DFT results

* interstitial F in amorphous InGaZnO4 of low density (5.53 g/cm³), at a site where it rests at charge -1 as a fluoride ion, with F bonded to Zn at 1.98 Å, In at 2.09 Å, Fermi level at the conduction band minimum, against ½F2: DD-PBE0 (remark: a learned potential made the glass; not checked against measurements; one site in one model) formation energy (charge -1) -4.24 eV
* P2 on the Al/Rh-terminated (110) surface of RhAl: rev-vdW-DF2 (remark: this method missed its lab check; an adsorbate's atoms are at most weakly bonded to each other) formation energy (against PH3(g) and H2(g)) -2.07 eV
* SiHI on Si-terminated RhSi(011) (MnP prototype, axes b < a < c): optB88-vdW//rev-vdW-DF2 (remark: the same calculation in rev-vdW-DF2 missed its lab check) formation energy (against SiH4(g), HI(g) and H2(g)) -2.02 eV
* CHOH adsorbed on Mo(110) precovered with 7.1 F per nm², 1.12 nm² cell: r2SCAN+rVV10//rev-vdW-DF2 (remark: the same calculation in rev-vdW-DF2 missed its lab check on clean surfaces; the layer rearranges into a higher form than its reference, and a lower one may exist) formation energy (against CH4(g), H2O(g) and H2(g)) 1.18 eV
* one added water molecule (whole or as two hydroxyls) in amorphous In-Ga oxide (In:Ga = 2:1), at a site beside a void where it rests at charge 0 as two hydroxyls, with O bonded to In at 2.16 Å, In at 2.20 Å, In at 2.46 Å, and O bonded to Ga at 2.07 Å, Ga at 2.09 Å, In at 2.38 Å, Fermi level at the conduction band minimum, against water vapour: HSE06 (relaxed in HSE06) (remark: a learned potential made the glass; not checked against measurements, and a related check on crystals missed; without dispersion; one site in one model) formation energy (charge 0) -1.30 eV
* NiH(tmeda)Cl adsorbed on Al/Ni-terminated NiAl(110), tmeda: tetramethylethylenediamine: optB88-vdW//rev-vdW-DF2 (remark: the same calculation in rev-vdW-DF2 missed its lab check) formation energy (against Ni(s), CH4(g), NH3(g), HCl(g) and H2(g)) 2.89 eV
* amorphous In-Zn-O (In:Zn = 1:2) containing one interstitial N2 molecule, adjacent to a void, where the charge 0 state is an N2 molecule with no metal bound to either N, Fermi energy at the conduction band edge, relative to gaseous N2: HISS (remark: a learned potential made the glass; not checked against measurements; without dispersion; one site in one model) formation energy (charge 0) 1.00 eV
* cyclo[C(CH3)(Si)CHCHCHCH] adsorbed on Si-terminated PtSi(011) (axes b < a < c): RPBE//rev-vdW-DF2 (remark: the same calculation in rev-vdW-DF2 missed its lab check) formation energy (against CH4(g), SiH4(g) and H2(g)) 7.03 eV
* NH2 on Rh(111) with 6.0 preadsorbed N atoms per nm², slab area 1.01 × 10⁻¹⁴ cm² per cell: rev-vdW-DF2 (remark: this method missed its lab check on clean surfaces; the layer has a lower arrangement that the search missed) formation energy (against NH3(g) and H2(g)) -0.32 eV, change in adsorption energy from the clean surface (positive if weaker) 0.17 eV
* Ni(CH3NC(CH3)NCH2) adsorbed on Ni(111): r2SCAN+rVV10//rev-vdW-DF2 (remark: the same calculation in rev-vdW-DF2 missed its lab check) formation energy (against Ni(s), CH4(g), NH3(g) and H2(g)) 5.02 eV
* SiH3 coadsorbed with a pre-existing N(CH3)2 adlayer (3.7 per nm²) on Si-terminated C54-TiSi2(111), slab area 1.36 × 10⁻¹⁴ cm² per cell: rev-vdW-DF2 (remark: this method missed its lab check on clean surfaces) formation energy (against SiH4(g) and H2(g)) -0.15 eV, change in adsorption energy from the clean surface (positive if weaker) 0.25 eV
* F on O's site in amorphous In-Ga-Zn oxide (In:Ga:Zn = 2:1:2), at an O site originally bonded to Zn at 2.00 Å, Zn at 2.10 Å, In at 2.15 Å, In at 2.18 Å, Fermi level at the conduction band minimum, against ½F2 and ½O2: HISS (remark: a learned potential made the glass; not checked against measurements; one site in one model) formation energy (charge +1) -0.82 eV